Calculated properties

According to r2SCAN, the (001) facet of Pd4Se (No. 114) (5.6 Å thick film) has a vacuum work function of 4.99 eV.
At the PBE level, the (100) facet of KLaO6Ti2 (No. 121) (11.1 Å thick film) shows an average nearest-neighbor distance ⟨dNN⟩ of 2.007 Å, a slab thickness d between the centres of the outermost atoms of 10.39 Å and a minimum interatomic distance of 1.785 Å.
According to PBEsol, Hg2Mg2SSe3 (No. 42) has a harmonic mean of the directional hole effective masses of 0.208 m0, a GH of 14.84 GPa, an aggregate Young's modulus Y (VRH) of 40.61 GPa, a maximum zone-centre vibrational frequency of the computational cell of 331.5 1/cm, a mixing energy relative to MgHgS2 and MgHgSe2 in the P-4m2 structure of 2.461 meV/atom and a ν_VRH of 0.368.
According to LDA, N substituting for O (next to 2 Sn) in Ba2ZrSnO6 (P4/mmm) (16.7% N) has a cell spin magnetic moment of 1 μB and a maximum spin magnetic moment on a single atom of 0.649 μB.
According to PBEsol, Co4GeSi5Zr6 (No. 8) has a ΔEf of -0.92 eV per atom.
According to PBE, Si4TiV (No. 22) has a volume of 13.5 Å³ per atom.
According to r2SCAN+rVV10, a sheet of Sn2GeSe6 (C2/m) (1 layer) has an ionization potential of 6.11 eV.
At the PBEsol level, a slab cut parallel to the (100) plane of N2ScY (approx. thickness: 8 Å, orientation: {110} (parent cubic basis)) shows a vacuum work function of 2.48 eV.
According to PBEsol, ordered K0.4Na0.6Cl (No. 139) (remark: doubtful) has a harmonic mean of the directional hole effective masses of 2.096 m0.
At the PBE level, the (100) surface of PdNiGe2 (Pmn21) (7.0 Å film) shows an electronic density of states near the Fermi level (within about 0.2 eV) of 0.464 states/eV per atom.
According to PBEsol, the (11-20) facet of Hg5SSe2Te2 (No. 160) (6.6 Å thick film) has an average nearest-neighbor distance ⟨dNN⟩ of 2.624 Å, a slab thickness d between the centres of the outermost atoms of 5.095 Å and a minimum interatomic distance of 2.465 Å.
At the r2SCAN level, AlLa2O6Y (No. 148) shows a theoretical largest gap near EF of 4.843 eV and a theoretical energy gap between occupied and unoccupied states of 4.843 eV.
When AgCl (Fm-3m) is measured, the electron affinity is 3 eV. At the TPSS level, the (001) facet of B1 AgCl (8.2 Å thick film) shows an electron affinity of 4.16 eV.
According to PBE, the (101) surface of WGe2 (I4/mmm) (9.3 Å film) has an electronic density of states near the Fermi level (within about 0.2 eV) of 0.419 states/eV per atom.
According to PET-MAD-S 1.6 (machine-learned potential), Li4CdP2 (R-3m) has a lowest zone-centre optic mode frequency (negative when imaginary) of 70.46 1/cm.
At the PBEsol level, the (001) facet of monoclinic O2Zr (No. 14) (10.4 Å thick film) shows an ionization potential of 7.05 eV.
At the PBE level, the (111) facet of alpha-Fe (4.9 Å thick film) shows a near-EF spin polarization of -43.60 % and a maximum spin magnetic moment on a single atom of 2.812 μB.
According to MS2, AgCoCuPd (No. 156) has an electronic density of states near the Fermi level (within about 0.4 eV) of 0.494 states/eV per atom, a near-EF spin polarization of -38.12 % and a maximum spin magnetic moment on a single atom of 1.981 μB.
According to revPBE+D3(BJ), the (001) facet of B1 BrCs (10.8 Å thick film) has an electron affinity of 1.10 eV.
At the PBE0@PBE level, an ultrathin sheet of Br4PbSn (No. 12) (2 monolayers) shows a theoretical minimum vertical band gap of 3.957 eV.
At the MACE-MPA-0 (machine-learned potential) level, the (100) facet of ordered Ge0.5Si0.5O2 (No. 65) (9.2 Å thick film) shows a surface energy σ of 1.20 J m-2.
According to LDA, the (010) facet of Ge5SSeTe3 (No. 8) (6.2 Å thick film) has an ionization potential of 5.18 eV.
At the PBE level, Cd6SSe4Te (No. 8) (remark: doubtful: it includes the strain energy of another functional's geometry) shows a mixing energy relative to Cd3SSe2 and Cd3TeSe2 in the Cm structure of 1.387 meV/atom.
At the rVV10 level, Bi_Mo (site 3 of 4) in ordered MoSe0.75Te1.25 (No. 6) (on 1 of 8 sublattice sites) shows a cell length a of 6.262 Å, a b-axis lattice constant of 3.549 Å, a c-axis lattice parameter of 14.04 Å, a mean distance between the dopant and its 8 nearest neighbours of 3.076 Å and an atomic volume change ΔΩ/Ω0 of 4.712 %.
At the PBEsol level, the (101) facet of CoNb4Si (No. 124) (7.7 Å thick film) shows a surface energy σ of 2.71 J m-2.
At the PBE level, Hf_Ta in Al2NbO8Ta (No. 30) (on 1 of 4 sublattice sites) shows a theoretical largest gap near EF of 3.012 eV and a theoretical energy gap between occupied and unoccupied states of 0.000 eV.
At the B3LYP level, ordered AlAs0.25P0.75 (No. 215) (remark: doubtful: it includes the strain energy of another functional's geometry) shows a mixing energy relative to AlAs and AlP in the F-43m structure of 6.449 meV/atom.
At the r2SCAN level, C3Nb2V3W (No. 146) shows a mixing energy relative to NbVC and WVC in the P3m1 structure of -10.77 meV/atom.
According to LDA, the (010) facet of CoGe2Ni (No. 26) (6.0 Å thick film) (remark: doubtful: it includes the strain energy of another functional's geometry) has a surface energy σ of 2.17 J m-2.
When MgTe (phase not stated) is measured, the band gap is 3.49 eV. According to HSE06@PBE, NiAs-type MgTe has a theoretical largest gap near EF of 1.496 eV and a theoretical energy gap between occupied and unoccupied states of 1.496 eV.
According to PET-OMat-S (machine-learned potential), the (100) facet of CdCu2S4Ti (No. 121) (10.9 Å thick film) has a surface energy σ of 0.66 J m-2.
According to PET-MAD-S 1.6+D3(BJ) (machine-learned potential), an ultrathin sheet of Cl2Mg (No. 51) (3 monolayers) has a cleavage energy Ecl of 0.20 J m-2.